{"compound": "InGaZnO4 (amorphous, low density, 5.53 g/cm³)", "system": "In atom (neighbours O at 2.10, 2.11, 2.12, 2.14 and 2.35 Å; nearest metal Zn at 2.99 Å; 4.77 Å from the defect) at an O vacancy (charge +1; the missing O was bonded to 2 In and 1 Ga; nearest metals Ga at 1.8 Å, In at 2.4 Å, In at 3.0 Å, Zn at 3.1 Å and In at 3.4 Å)", "method": "LAK on r2SCAN geometries", "remark": "not checked against measurements; a learned potential made the glass; it may ionize in a larger cell; the isotropic part lacks core polarization; this form is never the stable one in HSE06", "¹¹⁵In Fermi contact hyperfine coupling [MHz]": 118, "smallest-magnitude principal value of the ¹¹⁵In hyperfine tensor [MHz]": 115, "¹¹⁵In hyperfine coupling tensor principal component (intermediate in magnitude) [MHz]": 115, "¹¹⁵In HFCC (largest-magnitude principal component) [MHz]": 122}